HSE06 predicts that Mg<sub>2</sub>CoIrSn<sub>2</sub> in P-4m2, no. 115 has a density of states within about 0.4 eV of the Fermi energy of 0.303 states/eV per atom, a shear modulus (VRH average) of 36.22 GPa, a VRH-averaged elastic modulus E of 95.50 GPa, an enthalpy of mixing ΔH<sub>mix</sub> from the P4/nmm end members MgCoSn and MgIrSn of 81.07 meV atom⁻¹ and a ν (Hill average) of 0.318.
PBEsol gives a neutral S-on-Se antisite (site 1 of 2) in Cd4SSe2Te in R3m (32-atom cell, from the pure elements) an E<sub>form</sub> of -0.06 eV.
MACE-MPA-0 (machine-learned potential) gives Co<sub>2</sub>Cu<sub>2</sub>Al in R-3m, no. 166 a heat of formation of -0.01 eV atom⁻¹.
HSE06 predicts that Hf<sub>4</sub>AuZnN<sub>2</sub> in P-6m2, no. 187 (remark: doubtful: it includes the strain energy of another functional's geometry) has a heat of formation of -1.05 eV atom⁻¹.
WC predicts that a V<sub>Se</sub><sup>0</sup> center (next to 3 Ba and 3 La) in BaLa<sub>2</sub>Se<sub>3</sub> in P-3m1, no. 164 (24-atom cell) has a density of states within about 0.4 eV of the Fermi energy of 0.541 states/eV per atom.
r2SCAN gives Ag3AsO4 in R3c a C<sub>44</sub> of 16.93 GPa, a ν (Hill average) of 0.426, a polycrystalline longitudinal sound velocity of 3.776 km/s, a speed of sound (shear waves, polycrystal) of 1.351 km/s and an elastic Debye temperature θ<sub>D</sub> of 187.4 K.
HSE12s gives a V<sub>Zn</sub><sup>0</sup> center in Ca<sub>6</sub>ZnGa in I4/mmm, no. 139 (32-atom cell) a density of states within about 0.4 eV of the Fermi energy of 0.688 states/eV per atom.
DSH gives BaMgAsH in P3m1, no. 156 a theoretical maximum bandgap in the neighbourhood of the Fermi energy of 2.836 eV and a theoretical energy gap between occupied and unoccupied states of 2.836 eV.